Computed values

* alpha-quartz SiO2 (P3221), As on Si's site next to P on Si's site, charge -1, spin 1/2, about C1 symmetry, nucleus: O with 2 Si at 1.61 to 1.64 Å, 3.19 Å from the atom with the most spin: HSE06 (remark: this charge is never the stable one) isotropic hyperfine interaction with the oxygen-17 nucleus -9.56 MHz, oxygen-17 anisotropic hyperfine constant b, defined by A∥ = a + 2b -3.53 MHz, ¹⁷O quadrupole coupling constant -5.42 MHz, η_EFG 0.35, Voronoi spin population of the atom 0.038 electrons, PAW-sphere s spin population of the atom 0.001 electrons
* tetragonal rutile stannic oxide, Al incorporated on the Sn sublattice (Al(Sn)), charge 0, spin 1/2, about C2v symmetry, nucleus: O with 1 Al at 1.95 Å and 2 Sn at 2.06 to 2.07 Å, 2.74 Å from the atom with the most spin, mean of 4 alike: r2SCAN on HSE06 geometries (remark: in a test radical the isotropic part was over 25% off the all-electron value) isotropic hyperfine interaction with the oxygen-17 nucleus -6.47 MHz, oxygen-17 anisotropic hyperfine constant b, defined by A∥ = a + 2b -8.94 MHz
* monoclinic hafnia, Au incorporated on the Hf sublattice (Au(Hf)), charge +2, spin 1/2, about C1 symmetry, nucleus: O with 3 Hf at 2.15 to 2.20 Å, with the most spin: PBEsol on HSE06 geometries isotropic hyperfine interaction with the oxygen-17 nucleus -22.1 MHz, oxygen-17 anisotropic hyperfine constant b, defined by A∥ = a + 2b -79.1 MHz, ¹⁷O quadrupole coupling constant -7.32 MHz, Voronoi spin population of the atom 0.520 electrons
* rutile TiO2 (P42/mnm), Ga on Ti's site, charge +1, spin 1, about Cs symmetry, nucleus: O with 3 Ti at 1.92 to 2.02 Å, 2.75 Å from the atom with the most spin, mean of 4 alike: PBEsol on HSE06 geometries isotropic hyperfine interaction with the oxygen-17 nucleus -1.28 MHz, oxygen-17 anisotropic hyperfine constant b, defined by A∥ = a + 2b -2.97 MHz, ¹⁷O quadrupole coupling constant 1.10 MHz, Voronoi spin population of the atom 0.037 electrons
* m-zirconium dioxide, interstitial H paired with C incorporated on the O sublattice (H(i)–C(O)), charge 0, spin 1/2, on the O site with 3 Zr at a mean 2.09 Å, about C1 symmetry, nucleus: O with 4 Zr at 2.16 to 2.27 Å, 2.88 Å from the atom with the most spin: HSE06 (remark: this charge is never the stable one) isotropic hyperfine interaction with the oxygen-17 nucleus -11.9 MHz, oxygen-17 anisotropic hyperfine constant b, defined by A∥ = a + 2b -4.23 MHz, ¹⁷O quadrupole coupling constant -0.72 MHz, η_EFG 0.65, Voronoi spin population of the atom 0.030 electrons, PAW-sphere s spin population of the atom 0.001 electrons
* alpha-Al2O3 (R-3c), interstitial N, charge +1, spin 1, about C1 symmetry, nucleus: O with 4 Al at 1.84 to 2.01 Å, 2.57 Å from the atom with the most spin: PBEsol on HSE06 geometries (remark: a lower, rearranged state exists; the ground state is unsure) isotropic hyperfine interaction with the oxygen-17 nucleus -6.21 MHz, oxygen-17 anisotropic hyperfine constant b, defined by A∥ = a + 2b -3.89 MHz, ¹⁷O quadrupole coupling constant 2.38 MHz, Voronoi spin population of the atom 0.044 electrons
* InGaZnO4 (IGZO) (P2/m, No. 10), Li incorporated on the Zn sublattice paired with F incorporated on the O sublattice (Li(Zn)–F(O)), Ga and Zn ordered in rows, charge +2, spin 1, on the O site with 3 In and 1 Zn at a mean 2.12 Å, about C1 symmetry, nucleus: O with 1 Ga at 1.91 Å, 1 Li at 1.96 Å and 1 Zn at 2.03 Å, with the most spin, mean of 2 alike: HSE06 isotropic hyperfine interaction with the oxygen-17 nucleus -25.6 MHz, oxygen-17 anisotropic hyperfine constant b, defined by A∥ = a + 2b -62.8 MHz, ¹⁷O quadrupole coupling constant -13.2 MHz, η_EFG 0.37, Voronoi spin population of the atom 0.828 electrons, PAW-sphere s spin population of the atom 0.012 electrons
* Si2N2O (disilicon dinitride oxide) (Cmc2_1, No. 36), P incorporated on the Si sublattice (P(Si)), charge 0, spin 1/2, about C1 symmetry, nucleus: O with 1 Si at 1.65 Å and 1 P at 1.69 Å, 1.69 Å from the atom with the most spin: DD-PBE0 on HSE06 geometries (remark: this charge is never the stable one) isotropic hyperfine interaction with the oxygen-17 nucleus -133 MHz, oxygen-17 anisotropic hyperfine constant b, defined by A∥ = a + 2b -27.1 MHz, ¹⁷O quadrupole coupling constant -6.01 MHz, Voronoi spin population of the atom 0.171 electrons